We ran HSE06 on interstitial C in diamond cubic Si in Fd-3m (charge +1, spin 1/2, about C2v symmetry, nucleus: Si with 4 Si at 2.35 to 2.36 Å, 7.02 Å from the atom with the most spin, mean of 4 alike) and found that its net spin within the atom's Voronoi cell is 0.005 electrons and its integrated p spin density inside the atomic PAW sphere is 0.002 electrons. When the O interstitial adjacent to the O interstitial in 4H-SiC (4H polytype, charge +1, spin 1/2, about Cs symmetry, nucleus: Si with 4 C at 1.81 to 1.89 Å, 1.81 Å from the atom with the most spin, mean of 2 alike) is calculated with HSE06 (remark: this charge is never the stable one), the net spin within the atom's Voronoi cell is 0.006 electrons, the s-orbital spin population in the atom's PAW sphere is -0.003 electrons, the integrated p spin density inside the atomic PAW sphere is -0.011 electrons and the atomic d spin population ρ_d (PAW sphere) is 0.011 electrons. We ran HSE06 on Ge incorporated on the Si sublattice in quartz (SiO2) in P3221 (charge -1, spin 1/2, about C1 symmetry, nucleus: Si with 4 O at 1.60 to 1.64 Å, 2.97 Å from the atom with the most spin) (remark: a lower, rearranged state exists) and found that its net spin within the atom's Voronoi cell is 0.003 electrons, its s-orbital spin population in the atom's PAW sphere is -0.001 electrons and its integrated p spin density inside the atomic PAW sphere is -0.002 electrons.